Computed values

tetragonal MgMnSe2 (I4_1/amd) by SevenNet-0 (machine-learned potential) => isotropic shear modulus μ (Hill approximation) 27.42 GPa, Young's modulus (Voigt–Reuss–Hill average) 71.79 GPa, Poisson's ratio ν_H in the Hill approximation 0.309, isotropic aggregate V_P 4.572 km/s, transverse acoustic velocity v_T in polycrystalline form 2.404 km/s, Debye temperature from elastic constants 291.2 K